First-principles data

We ran scalar-relativistic r²SCAN on a pair of neutral Se and La atoms in vacuum (lowest electronic state identified) and found that its highest occupied molecular orbital (HOMO) energy at r = 2.2 Å is -3.47 eV.

We ran HSE06 on r²SCAN+rVV10 geometries on yttrium-doped zinc blende GaN, 33.3 at.% on the cation sublattice (relaxed lattice parameters and positions (zero stress), one Ga32Y16N48 SQS, no configurational averaging) (remark: this method missed its lab check) and found that its calculated E_gap (counting any defect levels) is 3.0 eV.

We ran LAK on r²SCAN geometries on a Zn atom (bonded to 4 O; 3.39 Å from the defect) at interstitial H (charge -1; as a hydroxyl; nearest metals Zn at 2.4 Å, Zn at 2.4 Å, In at 2.7 Å, In at 2.7 Å and Ga at 2.7 Å) in amorphous phase of In-Ga-Zn-O with 5:1:3 cation stoichiometry (remark: such values missed their lab check; a learned potential made the glass; it may ionize in a larger cell; metals trap two of the electrons, and in HSE06 such forms are almost never as stable as charge +1) and found that its ⁶⁷Zn quadrupolar coupling constant C_Q is -18.0 MHz.

We ran PBEsol at r²SCAN's lattice on the N-vacancy pair (NO–VO) in wurtzite ZnO (P6_3mc) (charge -1, Cs symmetry, local vibrational mode: the highest of 3) (remark: its lab check passed, but had no case like this) and found that its harmonic wavenumber ν̃ is 620 cm⁻¹.

We ran r²SCAN-D4//ωB97X-D3(BJ) on the gas-phase dissociative ionization e⁻ + SnMe(NMe2)2 → SnMe(NMe2) + NMe2⁺ + 2 e⁻ (remark: not checked against measurements; a ground state's spin is unsure; the ion is taken intact, though it has a lower isomer) and found that its thermodynamic threshold energy at 0 K is 9.63 eV.

We ran optB88-vdW//rev-vdW-DF2 on ZnF2(a) → ZnF(a) + F(a) on the Ru(0001) facet (remark: the same calculation in rev-vdW-DF2 missed its lab check; no saddle was found on the path) and found that its proposed-path barrier height above the adsorbed initial state is 0.23 eV and its E_max of the proposed path vs. gas-phase reactant is -1.64 eV.

We ran LAK ΔSCF on r²SCAN geometries on an In atom (neighbours O at 2.08, 2.15, 2.16, 2.24, 2.25 and 2.31 Å; nearest metal In at 3.17 Å) in amorphous indium gallium oxide with an atomic In:Ga ratio of 1:1 (pristine structure from quench run 3) (remark: not checked against measurements; a learned potential made the glass) and found that its XPS chemical shift ΔE_b of the In 3d level relative to its mean in the defect-free film is -0.13 eV.

When Al on C's site in MoC (P-6m2) is calculated with RPBE on r²SCAN geometries (remark: not checked against measurements), the solution energy of Al relative to bulk Al and diamond is 5.19 eV.

When solid Zr(C13H15)(C7H7) (C13H15 has SMILES CC(C)(C)[c-]1ccc2ccccc21, C7H7 has SMILES C1=CC=C[CH-]C=C1) (4 formula units per primitive cell of the P21/c molecular crystal) is calculated with PBE0-D4//rev-vdW-DF2 (remark: the same calculation in rev-vdW-DF2 missed its lab check on differences between like compounds), the static energy of sublimation ΔE_sub, phonons and molecular vibrations excluded is 112.8 kJ mol⁻¹, the latent heat of sublimation at 298 K, estimated by subtracting 2RT from the static energy is 107.9 kJ mol⁻¹ and the D4 contribution to ΔE_sub (static) is 119.7 kJ mol⁻¹.

When reacted SiH2 (split into SiH (on Ni and Si) and H (on Ni)) on NiSi(010) (clean surface, Pnma indexing, b = shortest axis) (coverage = 0.89/nm2) is calculated with r²SCAN on r²SCAN+rVV10 geometries (remark: the thin slab distorts; the surface is metastable, as it has a lower form; other products may be lower), the work function with the adsorbate present is 4.76 eV.

When aq. HO2⁻ oxidation of SiH(SiH3)F-SiH3 (Si-Si bond, Si cluster model) (3 extra explicit H2O, [etchant] = 1 M, multistep oxidation pathway) is calculated with ωB97M-V/SMD//B3LYP-D4 (remark: this method missed its lab check), the reactant-complex free energy at 25 °C, referenced to the free reactants is 10.3 kJ mol⁻¹, the G(first intermediate, adduct) − G(separated reactants) at 25 °C is 9.9 kJ mol⁻¹, the Gibbs energy of the second transition state relative to the separated reactants (Si-O forms and Si-O breaks, 25 °C) is 15.5 kJ/mol, the Gibbs energy of the second intermediate relative to the separated reactants (with the bond whole, 25 °C) is 1.7 kJ/mol, the Gibbs energy of the third transition state relative to the separated reactants (Si-O forms and Si-O breaks, 25 °C) is 18.0 kJ/mol and the Gibbs free energy of the third intermediate (adduct) relative to the separated reactants at 25 °C is -36.8 kJ mol⁻¹.

When one CO2 molecule in organosilicate glass (SiCOH) with CH2 as a quarter of its bridges (modelled as Si32C16O48H32) (at one cell's lowest site, centred 2.94 Å from the nearest atom of the undisturbed glass, closest contact O to H 2.75 Å, at rest) is calculated with r²SCAN+rVV10 (remark: the glass is a bond-switching model), the highest harmonic frequency of the guest (host atoms fixed) is 2410 cm⁻¹, the guest harm. vib. freq. (2nd highest, glass fixed) is 1350 cm⁻¹, the 3rd highest guest harmonic frequency in the frozen-host approximation is 640 cm⁻¹, the 4th highest harmonic vibrational wavenumber of the guest in the rigid glass is 640 cm⁻¹, the 5th highest harmonic vibrational wavenumber of the guest in the rigid glass is 90 cm⁻¹ and the 6th highest harmonic vibrational wavenumber of the guest in the rigid glass is 80 cm⁻¹.

We ran RPBE//rev-vdW-DF2 on the reaction HCO* → CO* + H* on Si/Ti-terminated C54-TiSi2(131) (axes a < b < c) (remark: not checked against measurements) and found that its energy change of the surface reaction, each species adsorbed on its own is 0.28 eV.

We ran one-shot HSE06 on r²SCAN+rVV10 orbitals and geometries on a freestanding HfO2 membrane with (110) faces and 8 cation layers, derived from the monoclinic P21/c polymorph (O → 2 F substitution, 1 per 38 Å² on each side) (remark: this method missed its lab check; the k-mesh can miss a band edge) and found that its ionization energy from the bulk VBM averaged over both surfaces is 9.21 eV.

We ran r²SCAN with HSE06 band edges on an Au interstitial defect (Au_{i}) in ZnInGaO4 (R3m) (chemical potentials referenced to the elemental phases) (remark: a lower state may be missing; not checked against measurements) and found that its defect formation enthalpy with the Fermi energy at midgap is 3.03 eV and its q minimizing the formation energy E_f(q) at E_F = E_g/2 above the VBM is 1 e.

We ran PBE0-D3(BJ) on r²SCAN+rVV10 geometries on one N2 molecule in Si30C10O55H30 model of organosilicate glass (SiCOH) with a methyl-to-silicon ratio of 1:3 (closest guest–host pair N···H at 2.48 Å, in one cell's bottleneck centred 1.79 Å from the nearest atom of the glass without the guest) (remark: not checked against measurements; the glass is a bond-switching model; what the saddle joins is unconfirmed; the top is approximate, as no saddle converged) and found that its activation energy of permeability (peak of the lowest-barrier path across the glass, gas-phase reference) is 0.03 eV and its E_a for diffusion (highest transition state on the easiest route through the glass vs. the most stable site) is 0.26 eV.

We ran rev-vdW-DF2 on Ru substituting for one Ta atom at a depth of 1.2 Å in Si-terminated TaSi2(10-12) (remark: this method missed its lab check on pure metals) and found that its substitutional energy of Ru at the Ta site (μ_Ru and μ_Ta from the pure solids) is 0.07 eV and its energy of the impurity at this site relative to the same kind of site 4.2 Å deep (negative means more stable here) is -0.65 eV.

When the 98 O atoms in amorphous phase of In-Ga-Zn-O with 2:2:1 cation stoichiometry (pristine structure from quench run 4) is calculated with r2SCAN meta-GGA (remark: not checked against measurements; a learned potential made the glass), the mean O 1s core-level binding-energy shift for the 9 sites with 1 In, 1 Ga and 2 Zn nearest neighbors (initial state, relative to the mean of all O sites) is 0.12 eV.

When pentakis(dimethylamido)tantalum adsorbed on a full inhibitor layer of (dimethylamino)trimethylsilane (bound by SiMe3(NMe2) + H* → SiC3H9* + C2H7N; 2.8 per nm²) on amorphous SiO2 with 4.1 OH per nm² (1.45 nm² cell) is calculated with ωB97M-V//r²SCAN+rVV10 (remark: not checked against measurements; one patch of a glass that a learned potential made; the slab has a lower form), the non-dissociative adsorption energy (negative if bound) is -0.76 eV.

We ran r2SCAN meta-GGA on a Ga atom (bonded to 4 O; 3.45 Å from the defect) at an O vacancy (charge +2; the missing O was bonded to 1 In and 2 Ga; nearest metals Ga at 2.1 Å, In at 2.4 Å, Ga at 2.5 Å, Ga at 3.2 Å and Ga at 3.4 Å) in amorphous phase of In-Ga-Zn-O with 1:2:1 cation stoichiometry (remark: such values missed their lab check; a learned potential made the glass) and found that its C_Q(⁷¹Ga) is 6.7 MHz and its asymmetry parameter of the nuclear quadrupole interaction is 0.88.

When Zn replacing Si (ZnSi) in beta-Si3N4 (lowest formation energy configuration for each q) is calculated with HSE06 hybrid DFT (remark: the supercell may bias an open shell's anisotropy; not checked against measurements), the change in defect formation energy at -1.5% volumetric strain under hydrostatic deformation, charge state -1, Fermi level at the VBM is 217 meV, the change in defect formation energy at +1.5% volumetric strain under hydrostatic deformation, charge state -1, Fermi level at the VBM is -218 meV, the formation energy at -2% (001) biaxial strain relative to the unstrained crystal, charge state -1, Fermi level at the valence band maximum is 455 meV, the formation energy at +2% (001) biaxial strain relative to the unstrained crystal, charge state -1, Fermi level at the valence band maximum is -524 meV, the change in defect formation energy at -1% strain under uniaxial stress along [100] for charge state -1, most favorable orientation, Fermi level at the VBM is 12 meV and the change in defect formation energy at +1% strain under uniaxial stress along [100] for charge state -1, most favorable orientation, Fermi level at the VBM is -107 meV.

We ran r²SCAN+rVV10 on yttrium-doped zinc blende GaN, 4.17 at.% on the cation sublattice (relaxed lattice parameters and positions (zero stress), one Ga46Y2N48 SQS, no configurational averaging) and found that its cell volume normalised by the number of cation sites is 23.10 Å³.

We ran rev-vdW-DF2//r²SCAN+rVV10 on the reaction Si2H6(g) → SiH3* + SiH3* (dissociative adsorption) at the two atoms of one dimer (bare Si and bare Si) on H-passivated Si(001)-2×1, except at the reaction site, with a single Ga atom in the closest non-bonded top-layer site of the same type (Ga not H-terminated, 2.36 nm² slab cell) (remark: not checked against measurements) and found that its adsorption energy of the reactant before it reacts (negative values mean binding) is -0.55 eV and its reaction energy relative to the separated reactants is -2.51 eV.

We ran r2SCAN meta-GGA on an O atom (of a hydroxyl; neighbours In at 2.08 Å (which has 5 O), In at 2.20 Å (6 O), In at 2.58 Å (7 O); H at 0.990 Å; 0.99 Å from the defect) at interstitial H (charge -1; as a hydroxyl; nearest metals In at 2.6 Å, In at 2.7 Å, In at 2.7 Å, In at 2.8 Å and In at 2.9 Å) in amorphous phase of In-Ga-Zn-O with 10:1:1 cation stoichiometry (remark: not checked against measurements; a learned potential made the glass; it may ionize in a larger cell; metals trap two of the electrons, and in HSE06 such forms are almost never as stable as charge +1; without the cell's charged background, about 0.2 eV higher per unit of positive charge; with the core hole its sign may differ) and found that its initial-state contribution to the O 1s binding energy shift from the average over O atoms in the defect-free film is -0.03 eV and its initial-state contribution to the O 1s binding energy shift, referenced to the same atom with no defect present is -0.03 eV.